Calculated properties

At the transition-state theory on HSE06-D3(BJ)//r²SCAN+rVV10 with a CCSD(T) cluster correction level, the etch step (*O)3Si(NH2) + HF(g) + HF(g) → (*O)3SiF + HF(g) + NH3(g) (HF replacing NH2, with a second HF as the proton's relay) on α-cristobalite SiO$_{2}$ (101) slab, NH$_{2}$ coverage 4.9 nm⁻² (1.63 nm² cell) (remark: r2SCAN+rVV10 missed its lab check on barriers; the products lie above the transition state; the surface is metastable, as it has a lower form) shows a log10 of the rate constant of crossing the barrier in s⁻¹ (from the adsorbed state, 25 °C) of 1.8, a log10 of the rate constant of crossing the barrier in s⁻¹ (from the adsorbed state, 250 °C) of 6.7 and a log10 of the rate constant of crossing the barrier in s⁻¹ (from the adsorbed state, 600 °C) of 9.4.